First-principles data

When the HgZn<sub>2</sub>S<sub>3</sub>(1 1 0) surface (space group P2<sub>1</sub>, No. 4) (7.6 Å thick film) is calculated with HISS, the CBM depth below vacuum is 3.72 eV.
We ran r2SCAN on the CsSnF<sub>2</sub>Br(0 1 0) surface (space group Cm, No. 8) (10.7 Å thick film) and found that its CBM depth below vacuum is 2.23 eV.
When a 2D sheet of CdI2-type calcium diiodide (space group P-3m1, No. 164) (2 layers thick) is calculated with rVV10, the CBM depth below vacuum is 3.10 eV.
When a 2D sheet of MnTe<sub>2</sub>S<sub>6</sub> (space group C2/m, No. 12) (1L) is calculated with HSE06, the CBM depth below vacuum is 5.69 eV.
We ran r2SCAN on the In<sub>3</sub>Ga<sub>2</sub>As<sub>4</sub>Sb(11-20) surface (space group R3m, No. 160) (6.4 Å thick film) and found that its CBM depth below vacuum is 4.48 eV.
When a 2D sheet of CuRuBr<sub>6</sub> (space group C2/m, No. 12) (2 layers thick) is calculated with mBEEF, the CBM depth below vacuum is 6.38 eV.
When the CmCl<sub>3</sub>(10-10) surface (space group P6<sub>3</sub>/m, No. 176) (19.1 Å thick film) is calculated with HSE06, the CBM depth below vacuum is 3.16 eV.
We ran PBEsol+D3(BJ) on a 2D sheet of HgTeCl (space group P-1, No. 2) (4 layers thick) and found that its CBM depth below vacuum is 4.65 eV.